{"formula": "MgLi2SiS4", "sg": "I-42m, tetragonal", "xc": "HSE06 hybrid DFT", "calculated smallest direct gap [eV]": 4.567, "hole mass (harmonic mean over directions) [m_e]": 1.361}
{"formula": "Ac2NOCl", "sg": "P3m1, trigonal", "xc": "SG4", "mean electron mass [m_e]": 0.32}
{"formula": "Hf6RhPb2", "sg": "P-62m, hexagonal", "xc": "r2SCAN+rVV10", "density of states within about 0.2 eV of the Fermi level [states/eV per atom]": 0.700}
{"formula": "LaTaO4 (lanthanum tantalate)", "sg": "I41/amd, tetragonal", "xc": "r2SCAN meta-GGA", "mean electron mass [m_e]": 0.73}
{"formula": "Mo2CrMn3", "sg": "R-3m, rhombohedral", "xc": "TM", "calculated band gap [eV]": 0.00}
{"formula": "B2PAs", "sg": "R3m, rhombohedral", "xc": "GFN1-xTB (tight binding)", "volume [Å³/atom]": 12.5}
{"formula": "SrPbW2Se8", "sg": "I-4, tetragonal", "xc": "WC", "calculated band gap [eV]": 0.69}
{"formula": "Ba2SiSSe3", "sg": "P21/m, monoclinic", "xc": "HSE06 hybrid DFT", "mean electron mass [m_e]": 0.80}
{"formula": "Hf4CN3", "sg": "Cmmm", "xc": "r2SCAN meta-GGA", "density of states within about 0.2 eV of the Fermi level [states/eV per atom]": 0.255}
{"formula": "rorisite (CaFCl)", "sg": "P4/nmm", "case": "+1.2% biaxial strain in the (001) plane", "xc": "r2SCAN meta-GGA", "calculated band gap [eV]": 6.32}
{"formula": "Cs2TaI6", "sg": "P-3m1, trigonal", "xc": "DFT (PBEsol)", "density of states within about 0.2 eV of the Fermi level [states/eV per atom]": 0.874}
{"formula": "NaCl-type neptunium monosulfide", "xc": "PET-OMat-S (machine-learned potential)", "longitudinal speed of sound in a polycrystal [km/s]": 3.651, "transverse speed of sound in a polycrystal [km/s]": 2.026, "elastic Debye temperature [K]": 244.1}